Calculated properties

With r2SCAN+U, we obtain for Cs2CrTiCl6 (P21/c) a density of 3.32 g/cm³ and an energy above competing phases of 2 meV/atom. With DFT-r2SCAN, we obtain for Ca3 La2 Os1 (P4/mmm) a volume of 36 Å³ per atom.